Crystal; Space group; Method; Remark; Result
Ru1 Zn1; P4/nmm, No. 129; r2SCAN meta-GGA; -; "optical reflectivity R at 450 nm 67 %; optical reflectivity R at 550 nm 64 %; optical reflectivity R at 633 nm 64 %; optical reflectivity R at 650 nm 64 %"
Al1 Te1 Y2; Cmcm, No. 63; r2SCAN+rVV10; -; "number of 4d electrons per yttrium atom in filled states 2.1; band center ε_4d − EF of occupied Y states -2.16 eV; number of 3p electrons per aluminum atom in filled states 2.4; band center ε_3p − EF of occupied Al states -1.73 eV; number of 5s electrons per tellurium atom in filled states 1.6; band center ε_5s − EF of occupied Te states -12.41 eV"
Cs4TlF5; I4; r2SCAN shifted to the HSE06 gap; -; "threshold energy for direct absorption of 1 per micrometer 5.99 eV; calculated offset of the absorption onset above the band gap 0.10 eV; threshold energy for direct absorption of 10 per micrometer 5.99 eV; α_dir(589 nm) 0.00 per μm; η_max of an ideal 0.5 μm thick solar cell (direct transitions only) 0.0 %"
Cr2 Cs1 K2 O8 Yb1; Cm, No. 8; HSE06 hybrid DFT; -; calculated Eg 2.3 eV
C5H16CrN2O4; P-1, No. 2; r2SCAN+rVV10 shifted to the HSE06 gap; -; "589 nm refractive index along an indicatrix axis inclined at 43° to a 1.77; principal refractive index at 589 nm (28° from b) 1.79; 589 nm refractive index along an indicatrix axis inclined at 47° to a 1.79"
Br8 Mn1 Na3 Rb3; R-3m, No. 166; r2SCAN+U+rVV10; -; E_f -1.7 eV/atom
Ru2 Si2 Sm1; I4/mmm, No. 139; r2SCAN meta-GGA; metallic, and in good metals electrons carry most of the heat; "B/G 1.72; longitudinal acoustic velocity 5.79 km/s; S-wave velocity VS 3.31 km/s; vm 3.68 km/s; T_Debye 427 K; minimal lattice thermal conductivity (k_min) 1.0 W m⁻¹ K⁻¹"
Ac1 Cr1 H8 Na2; P-3m1, No. 164; r2SCAN meta-GGA; -; absolute value of the spin moment μS at the Cr site (SOC included) 2.03 Bohr magnetons